| compound | system | functional | remark | ¹¹⁹Sn isotropic hyperfine parameter [MHz] | anisotropic ¹¹⁹Sn hyperfine coupling constant b (A∥ = a + 2b) [MHz] |
|---|---|---|---|---|---|
| rutile SnO2 | point defect C_O, charge +3, spin 1/2, about C1 symmetry, nucleus: Sn with 6 O at 1.98 to 2.29 Å, 3.16 Å from the atom with the most spin | DD-PBE0 on HSE06 geometries | this charge is never the stable one; a lower, rearranged state exists; the isotropic part lacks core polarization | -108 | -6.77 |